[DD-r²SCANH with spin-orbit coupling] LiPbI₃ (space group P2₁/m): calculated E_g = 3.20 eV